Within r2SCAN+D3(BJ), magnesium metagermanate (#11) (at a pressure of 3 GPa) is found to have a conduction-band effective mass of 0.38 mₑ.

Cu2NiSn (R3m) was studied in HSE06, where its calculated energy band gap equals 0.00 eV.

TiSrN2O8 (#15) ((100) in-plane biaxial strain of -2.4%) was studied in r2SCAN (remark: doubtful), where its conduction-band effective mass equals 3.23 mₑ.

WRhNi2 (I4/mmm) was studied in PBEsol, where its ΔEf equals -0.13 eV/atom.